ordered In0.5Ga0.5P0.5As0.5 (I212121, no. 24), neutral vacancy on the Ga sublattice, 32-atom host supercell / GGA-PBEsol / mean radial displacement of the defect's first coordination shell (positive outward) -0.242 Å / greatest distance moved by any host atom 0.393 Å
BiSbSeTe2 (Pm, no. 6), 2D slab, number of layers: 1 / HSE06@PBE / calculated band gap 0.96 eV
CsScF4 (100) surface (I-4m2, no. 119), thickness t = 12.2 Å / optB88-vdW (remark: doubtful: it includes the strain energy of another functional's geometry) / surface formation energy 0.11 J m-2
Th2GaH4 (I4/mcm, no. 140), Sn substitutional on Ga, 1 in every 6 substituted / r²SCAN / ΔE_sub -0.25 eV
Cd2HgZnS4 (P3m1) / GGA-PBEsol / B_0 63 GPa
In6P3As2Sb (P3m1, no. 156), Sn substitutional on As (site 2 of 2), 1 in every 6 substituted / GGA-PBEsol (remark: doubtful) / total spin moment m_s of the cell 0.287 μB / maximum site-projected spin moment 0.025 μB
B2 CoFe (Pm-3m), neutral Fe vacancy, 32-atom cell, Co-rich / PET-OMat-S (machine-learned potential) / E_f 1.68 eV
Pb2SnS2Te (11-20) surface (P3m1, no. 156), thickness t = 4.3 Å / HSE03 / electron affinity 3.19 eV
NiAs-type CrTe, I substitutional on Te, 8.33% I doping / LDA / density of states N(E) averaged over approximately E_F ± 0.4 eV 0.677 states/eV per atom / spin polarization near E_F 33.86 % / total spin moment m_s of the cell 42.96 μB / maximum site-projected spin moment 3.459 μB
InAlO3 (R3c) / AM05 / ΔE_f -2.26 eV per atom
ScAg2 (100) surface (I4/mmm, no. 139), thickness t = 3.6 Å / GGA-PBEsol / density of states N(E) averaged over approximately E_F ± 0.2 eV 1.117 states/eV per atom
ordered GeTe0.25Se0.75, 2D slab / GGA-PBE / calculated band gap 1.01 eV
SnSi4 (Cm), Al substituting for Sn (site 2 of 2), 1 in 6 / GGA-PBE (remark: doubtful) / total spin moment m_s of the cell 0.121 μB / maximum site-projected spin moment 0.009 μB
Al3NO3 (R-3m, no. 166), neutral interstitial N, 28-atom host supercell / revPBE+D3 / calculated maximum gap around the Fermi energy 1.152 eV / calculated HOMO-LUMO gap 1.152 eV
HfTaNbC3 (010) surface (Imm2, no. 44), thickness t = 4.5 Å / r2SCAN+D3(BJ) / E_vac − E_F 3.10 eV
Ga3Al3As5Sb (P3m1, no. 156), Si substitutional on Ga (next to 1 As and 3 Sb), 16.7% Si doping / GGA-PBEsol / calculated HOMO-LUMO gap 0.000 eV
SrCa6Pb (P4/mmm, no. 123), neutral vacancy on the Pb sublattice, 32-atom supercell, elemental reference states / GGA-PBE (remark: doubtful: it includes the strain energy of another functional's geometry) / E_f 2.58 eV
HfSSe (P21/m), sheet, 2 layers / r2SCAN+D3(BJ) / electron affinity 5.02 eV
PbGePBr (Pmn21, no. 31) / HSE / calculated minimum direct band gap 1.528 eV
Hg2Mg3ZnSe6 (P1, no. 1) / HSE06@PBE / calculated band gap 1.87 eV
Ta (110) surface (Im-3m, no. 229), thickness t = 4.6 Å / optB88-vdW / E_vac − E_F 4.97 eV [lab value: work function 4.8 eV (single crystal, (110) face, linear temperature fit extrapolated to 0 K, thermionic emission)]
Bi4Te3Se3 (R-3m) / PET-MAD-S 1.6+D3(BJ) (machine-learned potential) / B_0 33 GPa
hR3-CaSi2, neutral C in an interstitial position, 48-atom supercell at -1.2% (0001) epitaxial strain / r²SCAN (remark: doubtful: the average over energy may be far from the value at the Fermi level itself, and can even change the other way) / density of states N(E) averaged over approximately E_F ± 0.4 eV 0.151 states/eV per atom
FeMo2 (P-3m1, no. 164) / GGA-PBE / net magnetization 0.81 μ_B/atom